Simulation summary

formula & system & theory & remark & result \\
\hline
C on Si's site near the interface of nitrided SiO2 on the polar faces of 4H-SiC & 1.1 Å into the 4H-SiC from interface 2, the C face, (000-1), of 4H-SiC against nitrided SiO2, at a site bonded to 2 C + 2 N & HSE06 & one site in one model; includes a wider rearrangement of the stack; its rebonding leaves an atom further out short of a bond; this method missed its lab check & effective correlation energy U_eff at charge state 0 0.61 eV \\
O vacancy near the o-HfO2(100)/a-SiO2 interface & 4.5 Å from interface 2 on the orthorhombic HfO2 side, site coordinated by 3 Hf & r2SCAN & one site in one model; the same calculation in HSE06 missed its lab check & effective correlation energy U_eff at charge state +1 0.54 eV; effective correlation energy U_eff at charge state 0 1.17 eV; effective correlation energy U_eff at charge state -1 0.05 eV \\
V_Al near the Si3N4/Al0.25Ga0.75N interface on the polar faces of Al0.25Ga0.75N & 3.9-Å depth in Al0.25Ga0.75N relative to interface 2, (000-1) (N-polar) Al0.25Ga0.75N face adjoining Si3N4, bonded to 4 N atoms & r2SCAN & one site in one model; the same calculation in HSE06 missed its lab check & effective correlation energy U_eff at charge state 0 0.54 eV \\
oxygen vacancy near the interface between Al2O3 and Ga-terminated GaAs(001) & 5.9 Å into the amorphous Al2O3 from interface 2, the lower cation-terminated (001) face of GaAs against Al2O3, at a site bonded to 3 Al & HISS & one site in one model; includes a wider rearrangement of the stack; a lower structure may be missing; the same calculation in HSE06 missed its lab check & effective correlation energy U_eff at charge state +1 -1.38 eV \\
a Ge vacancy near the interface of SiO2 on Si0.75Ge0.25(110) strained to Si & 4.6 Å into the Si0.75Ge0.25 from interface 2, at a site bonded to 4 Si & HSE06 & one site in one model; a nearby site is lower; a lower state of another sort isn't counted; includes a wider rearrangement of the stack; the carrier is trapped on other atoms nearby; its rebonding leaves an atom further out short of a bond; this method missed its lab check & effective correlation energy U_eff at charge state -1 -2.94 eV \\
V_O near the a-SiO2/1L-MoS2 interface & distance to interface 2 = 5.5 Å, in a-SiO2, Si coordination number 2 & r²SCAN+rVV10 & one site in one model; not converged with the cell's size; the same calculation in HSE06 missed its lab check & effective correlation energy U_eff at charge state +1 -1.56 eV \\
interstitial H near the interface of GeO2 on Ge(111) & 2.2 Å into the amorphous GeO2 from interface 1, bonded to 1 O at charge +1, bonded to 1 O at charge -1 & HSE06 & one site in one model; the H stays a proton, with its electrons on the stack's own atoms; this method missed its lab check & effective correlation energy U_eff at charge state 0 -0.28 eV \\
an O vacancy near the interface of amorphous Y2O3 on amorphous SiO2 & 5.3 Å into the amorphous Y2O3 from interface 1, at a site bonded to 3 Y & TASK & one site in one model; a lower structure may be missing; the same calculation in HSE06 missed its lab check & effective correlation energy U_eff at charge state +1 0.73 eV \\
oxygen vacancy close to the interface between amorphous SiO2 and (-201) β-Ga2O3 & 0.9 Å from interface 2 on the β-Ga2O3 side, 3-fold Ga-coordinated site & HISS & one site in one model; not converged with the cell's size; the same calculation in HSE06 missed its lab check & effective correlation energy U_eff at charge state +1 -1.06 eV \\
interstitial O near the interface of amorphous HfO2 on amorphous InGaZnO4 & 0.7 Å into the amorphous InGaZnO4 from interface 2, bonded to 1 Hf + 1 In + 1 O at charge +1, bonded to 2 Hf + 1 In at charge -2 & TASK & one site in one model; the same calculation in HSE06 missed its lab check & effective correlation energy U_eff at charge state 0 1.09 eV \\
interstitial nitrogen near the interface of SiO2 on Si3N4 & 1.1 Å inward from interface 2 in amorphous SiO2, bonded to 1 N + 1 Si at q = +1 and to 3 Si at q = -3 & HSE06 & one site in one model; includes a wider rearrangement of the stack; the defect moves or rebonds away from this site; not converged with the cell's size; this method missed its lab check & effective correlation energy U_eff at charge state -1 2.83 eV \\
interstitial O near the interface of Al2O3 on GaN(0001) & 2.2 Å into the GaN from interface 1, the Ga face, (0001), of GaN against Al2O3, bonded to 4 Ga at charge +2, bonded to 3 Ga at charge -2 & TASK & one site in one model; not converged with the cell's size; the same calculation in HSE06 missed its lab check & effective correlation energy U_eff at charge state -1 -1.29 eV \\